| Compound | System | Method | Remark | Result |
|---|---|---|---|---|
| polar o-HfO2 with 3.12% of the cations replaced by Ba and 1.56% of the O sites left vacant as compensation | clamped to the polar phase's (111) plane at -2% biaxial strain, in its own lowest orientation, one quasi-random Hf31BaO63 cell | DFT (PBEsol) | not checked against measurements | shortest edge of the pseudocubic cell 4.984 Å; middle edge of the pseudocubic cell 5.032 Å; longest edge of the pseudocubic cell 5.203 Å |
| reaction IrO(hfac)* → Ir(hfac)* + O* on Ir(111) | hfac: hexafluoroacetylacetonate | harmonic transition-state theory on r2SCAN+rVV10//rev-vdW-DF2 | the same calculation in rev-vdW-DF2 missed its lab check on barriers | log10 of the forward rate constant in s⁻¹ (200 °C) 3.0; log10 of the forward rate constant in s⁻¹ (300 °C) 5.1; log10 of the forward rate constant in s⁻¹ (400 °C) 6.5; log10 of the backward rate constant in s⁻¹ (300 °C, per site at unit coverages) 6.1 |
| α-quartz SiO2(0001) with 9.7 geminal silanols per nm² | recoil ejection of H from the surface, kick along the outward normal to the H atom, which has 1 H-O bond to the surface and is outermost, 1.44 nm² cell at 0 K, one trajectory after a recoil of 7.591 eV | r2SCAN molecular dynamics | - | gain in potential energy (at 1.43 fs) 0.57 eV; gain in potential energy (at 2.99 fs) 2.43 eV; gain in potential energy (at 4.88 fs) 4.19 eV; gain in potential energy (at 7.6 fs) 5.09 eV; gain in potential energy (at 12.1 fs) 5.55 eV; gain in potential energy (at 17.94 fs) 5.76 eV |
| non-crystalline In-Zn oxide of metal composition In:Zn = 1:2 | Zn atom (bonded to 4 O; 2.72 Å from the defect) at interstitial H (charge +1; as a hydroxyl; nearest metals Zn at 2.4 Å, Zn at 2.6 Å, Zn at 2.6 Å, Zn at 2.6 Å and Zn at 2.7 Å) | LAK on r2SCAN geometries | such values missed their lab check; a learned potential made the glass; the structure isn't a minimum in HSE06 | quadrupole coupling C_Q of ⁶⁷Zn -19.5 MHz |
| W(110) with adsorbed WO(OH)Cl2 | - | rev-vdW-DF2 | some starts fell apart, so it may be short-lived | net Bader charge on the adsorbate -1.13 e; work function change on adsorption (one adsorbate per 1.14 nm²) 0.00 eV; highest harmonic wavenumber of the adsorbate 3670 cm-1 |
| Al vacancy on Al-terminated D023 Al3Zr(110) | ideal cut, lowest-energy termination | PBEsol + transition-state theory with r2SCAN vibrations | the same calculation in r2SCAN missed its lab check on pure metals' adatoms | log10 of the defect's own diffusion coefficient in cm²/s at 300 °C (along [-110]) -11.4; log10 of the surface mass-transport diffusivity δD in cm³/s at 100 °C (along [-110], stoichiometric crystal) -34.3; log10 of the surface mass-transport diffusivity δD in cm³/s at 300 °C (along [-110], stoichiometric crystal) -25.5; log10 of the surface mass-transport diffusivity δD in cm³/s at 400 °C (along [-110], stoichiometric crystal) -23.1 |
| (2×1) Si(100) with Cl on every dimer atom, one each | etch step Cl2(g) → Cl (near the surface, with no covalent bond to it) + Cl (on a further Si), with none of the surface's bonds parted (the first reaction of Cl2 near the Si-Ge back bond of (*Ge)SiCl3; once the site has reacted with 2 Cl2; Ge in place of three of the site's Si neighbours), 1.18 nm² cell | HSE06-D3(BJ)//r2SCAN+rVV10 | r2SCAN+rVV10 missed its lab check on barriers; a higher saddle may lie on the way; another bond may react more easily; includes the strain of a crowded layer | activation barrier (from the adsorbed state) 1.58 eV; transition-state energy (relative to the separated reactants) 1.36 eV; overall barrier (largest rise from any state to a later one) 1.58 eV |
| bare TiN(100) surface | reaction [C6H6N]* + Ru(dmbd)(CO)3 → [C6H6N]Ru(dmbd)(CO)2* + CO (Ru(dmbd)(CO)3 = tricarbonyl(2,3-dimethylbutadiene)ruthenium) at a full inhibitor layer of aniline (bound by aniline → C6H6N* + ½ H2; 4.5 per nm²), less one molecule per cell,, 1.78 nm² cell, gas at 10 Pa | transition-state theory on r2SCAN+rVV10 | not checked against measurements; an unconfirmed saddle; with estimated vibrations | log10 of the net rate per site in s⁻¹, ignoring competing reactions (150 °C) -23.8; log10 of the net rate per site in s⁻¹, ignoring competing reactions (250 °C) -19.8; log10 of the net rate per site in s⁻¹, ignoring competing reactions (350 °C) -17.1 |
| amorphous In-Zn oxide (In:Zn = 1:1) | O atom (neighbours Zn at 1.97 Å (which has 3 O), In at 2.24 Å (5 O), In at 2.28 Å (6 O), In at 2.31 Å (5 O); 2.75 Å from the defect) at an O vacancy holding one H (charge +1; as H on metal; the missing O was bonded to 2 In and 1 Zn; nearest metals Zn at 1.9 Å, In at 1.9 Å, In at 2.1 Å, Zn at 3.4 Å and Zn at 3.5 Å) | r2SCAN ΔSCF | not checked against measurements; a learned potential made the glass; without the cell's charged background, about 0.2 eV higher per unit of positive charge | core-level O 1s binding-energy shift (relative to its element's mean in the defect-free film) 0.18 eV |
| MFM capacitor of tetragonal (P4mm) PbTiO3 (001) with its Ru-terminated RuAl(001) top and bottom electrodes shorted | 17 cation planes thick, ending in TiO2, CsCl-type RuAl strained to fit the film, abrupt single-domain model, at the interface that the polarization points away from | r2SCAN+rVV10 | not checked against measurements; the electrode is strained by up to 8.0% | distance from the film's outermost cations to the electrode's first plane 2.32 Å; buckling of the electrode's first plane 0.00 Å; Bader charge of the nearer half of the electrode 2.57 e/nm²; mean Bader charge of the film's outermost O -1.14 e; greatest height of the film's O beyond its outermost cations 0.29 Å |
| a free-standing (-101) film of 8 cation layers cut from monoclinic (P21/c) ZrO2 | with 3 × (O added as a peroxide) on each face per 35 Å² cell | r2SCAN+rVV10 | not checked against measurements | spacing between cation layers 1 and 2 (counted from the surface, mean of both faces) 2.066 Å; spacing between cation layers 2 and 3 (counted from the surface, mean of both faces) 2.000 Å; spacing between cation layers 3 and 4 (counted from the surface, mean of both faces) 1.989 Å; spacing between cation layers 4 and 5 (counted from the surface, mean of both faces) 1.993 Å |
| amorphous oxide with a metal composition of In:Ga:Zn = 3:1:1 | Ga atom (bonded to 4 O; 3.96 Å from the defect) at interstitial H (charge -1; as H on metal; nearest metals Zn at 1.7 Å, In at 1.9 Å, Zn at 2.5 Å, Ga at 3.0 Å and In at 3.1 Å) | HSE06 on r2SCAN geometries | such values missed their lab check; a learned potential made the glass; usually not the lowest form at this charge | quadrupole coupling C_Q of ⁷¹Ga 15.9 MHz |